First-principles data

1. InGaSe₂S [Cc]: r2SCAN, of the electrons alone, at long wavelengths RI 2.533, linear birefringence 0.127
2. mercury diiodate [P3]: PBEsol, of the electrons alone, at long wavelengths RI 2.262, linear birefringence 0.339
3. rhombohedral cadmium metatitanate: r2SCAN, of the electrons alone, at long wavelengths RI 2.276, linear birefringence 0.164
4. niobium oxydiiodide [P-1]: r2SCAN, of the electrons alone RI 2.636, linear birefringence 0.642
5. yttrium oxytungstate [P2₁2₁2₁]: r2SCAN, of the electrons alone, at long wavelengths RI 2.075, linear birefringence 0.035
6. NdTiNbO₆ [P2₁/c]: r2SCAN, of the electrons alone, at long wavelengths RI 2.321, linear birefringence 0.170
7. RbLiHfTe₃ [P2₁/m]: r2SCAN, of the electrons alone RI 2.621, linear birefringence 0.859
8. LaCeTaO6 [P321]: r2SCAN, of the electrons alone, at long wavelengths RI 2.247, linear birefringence 0.048
9. Na₃(SeO₄)F [P-43m]: r2SCAN, of the electrons alone, at long wavelengths RI 1.508, linear birefringence 0.000
10. CaSc2O4 [Pnma]: r2SCAN, of the electrons alone, at long wavelengths RI 2.053, linear birefringence 0.074
11. NaMgSb [P4/nmm]: r2SCAN, of the electrons alone, at long wavelengths RI 2.766, linear birefringence 0.285
12. Cs2AgBiI6 [I4/m]: r2SCAN, of the electrons alone, at long wavelengths RI 2.382, linear birefringence 0.032